DFT results

Formula & Space group & System & Theory & Vacuum work function [eV] \\
\hline
β-V2N & P-31m & (10-10) surface, ending in V2N over V2N & DFT-r2SCAN & 3.68 \\
Ca2InN & Cmcm & (010) surface, ending in half a plane of In over In & DFT-r2SCAN & 4.25 \\
Ca-Al compound Ca$_{8}$Al$_{3}$ & P$\bar{1}$, No. 2 & (010) surface, Al-terminated, with 2 Ca beneath & DFT-r2SCAN & 3.05 \\
D022 hafnium trialuminide & I4/mmm, No. 139 & (001) surface, terminated by 2 Al, with HfAl beneath & DFT-r2SCAN & 4.29 \\
ZrTi3Cu2 & P4mm & (001) surface, ending in Zr over Ti & DFT-r2SCAN & 4.00 \\
Sc$_{3}$NiSi$_{3}$ (scandium nickel silicide) & C2/m, No. 12 & (010) surface, Sc$_{3}$NiSi$_{3}$-terminated, with Sc$_{3}$NiSi$_{3}$ beneath & DFT-r2SCAN & 4.01 \\
Ti2S3 & R-3 & (11-23) surface, ending in Ti over 3 S & DFT-r2SCAN & 4.48 \\
BaPd & Cmcm & (110) surface, ending in Ba over Pd & DFT-r2SCAN & 1.87 \\
Sc$_{8}$Te$_{3}$ (scandium telluride) & C2/m, No. 12 & (20$\bar{1}$) surface, Te-terminated, with ScTe beneath & DFT-r2SCAN & 3.90 \\
C14 Laves phase MgZn$_{2}$ & - & (10$\bar{1}$1) surface, terminated by half a plane of Zn, with 2 Zn beneath & DFT-r2SCAN & 4.16 \\
Ca-Mg-Au compound Ca$_{4}$MgAu & F$\bar{4}$3m, No. 216 & (110) surface, terminated by 5 Ca, with Au beneath & DFT-r2SCAN & 2.91 \\
BaAgAuBi2 & P21/m & (100) surface, ending in Bi over AgBi & r2SCAN+rVV10 & 3.97 \\
Zr3NiO & Cmcm & (001) surface, ending in O over Zr & DFT-r2SCAN & 3.22 \\
Sr-Al compound Sr$_{8}$Al$_{7}$ & P2$_{1}$3, No. 198 & (111) surface, terminated by 3 Al, with 3 Sr beneath & DFT-r2SCAN & 3.30 \\
B2 LaMg & Pm-3m & (111) surface, ending in half a plane of Mg over La & DFT-r2SCAN & 2.81 \\
Li$_{2}$TaO$_{3}$ (lithium tantalum oxide) & Immm, No. 71 & (101) surface, TaO-terminated, with Li beneath & DFT-r2SCAN & 3.11 \\